With PBE+D3(BJ), we obtain for P substituting for Se (site 1 of 3) in SnPt2Se6 in P-3m1, no. 164 (sublattice concentration 1/24) a substitutional energy of 0.39 eV. Calculations on Ge substituting for Si (site 2 of 2) in Ba3SrSi8 in R32 (1 in 16) with PET-OMAD-S (machine-learned potential) yield a substitutional energy of -0.17 eV. Calculations on P substituting for O (site 4 of 4) in MgTa2O6 in Pmn21, no. 31 (sublattice concentration 1/24) with GGA-PBEsol yield a substitutional energy of 6.98 eV. Calculations on Al substituting for Ge in Ge3Si3N8 in R3, no. 146 (sublattice concentration 1/6) with GGA-PBE yield a substitutional energy of -1.41 eV. Calculations on Sb substituting for Se (next to 3 Mo) in Mo3WS4Se4 in R3m, no. 160 (sublattice concentration 1/8) with PBE+D3(BJ) yield a substitutional energy of 1.86 eV. With GGA-PBE, we obtain for Sn substituting for Ga in InGaO3 in R-3 (1 in 8) a substitutional energy of 1.15 eV. With MACE-MPA-0 (machine-learned potential), we obtain for Sn substituting for In (site 2 of 2) in In5GaN6 in P31m, no. 157 (sublattice concentration 1/15) a substitutional energy of 0.49 eV. Calculations on As substituting for S (site 1 of 4) in NbW2MoS8 in P-6m2, no. 187 (sublattice concentration 1/24) with MACE-MPA-0 (machine-learned potential) (remark: doubtful: it includes the strain energy of another functional's geometry) yield a substitutional energy of 1.47 eV.